Computed values

| Compound | Symmetry | System | Functional | Result |
|---|---|---|---|---|
| platinum palladium silicide PtPdSi₂ | Pmc2₁ | (0 1 0) face, 6.0 Å thick film | r²SCAN | mean NN distance 2.370 Å; z_max − z_min of the slab's atomic positions 4.671 Å; min. internuclear distance 2.343 Å |
| B2 PdAl(1 1 0) surface | Pm-3m | 8.6 Å thick film | PBEsol | mean NN distance 2.573 Å; z_max − z_min of the slab's atomic positions 6.500 Å; min. internuclear distance 2.517 Å |
| intermetallic TiAl₂(0 1 0) surface | Cmmm | 18.1 Å thick film | PBEsol | mean NN distance 2.712 Å; z_max − z_min of the slab's atomic positions 16.31 Å; min. internuclear distance 2.666 Å |
| PtSTe | P6₃mc | sheet, 5L | PBE+D3(BJ) | mean NN distance 2.561 Å; distance between the outermost atomic planes 24.74 Å; average spacing between neighboring layers 5.431 Å |
| In₃AsSb₂(1 0 0) surface | I-4m2 | 4.5 Å thick film | PBEsol | mean NN distance 2.698 Å; z_max − z_min of the slab's atomic positions 3.316 Å; min. internuclear distance 2.583 Å |
| MoCoSi | F-43m | (110) surface, 9.8 Å film | PBE | mean NN distance 2.333 Å; z_max − z_min of the slab's atomic positions 8.038 Å; min. internuclear distance 2.247 Å |
| indium scandium aluminum oxide InScAl₂O₆ | P2₁/c | (0 1 0) face, 7.7 Å thick film | PBEsol | mean NN distance 1.805 Å; z_max − z_min of the slab's atomic positions 7.555 Å; min. internuclear distance 1.705 Å |
| intermetallic W₆Mo(1 1 0) surface | C2/m | 8.7 Å thick film | PBEsol | mean NN distance 2.614 Å; z_max − z_min of the slab's atomic positions 7.658 Å; min. internuclear distance 2.522 Å |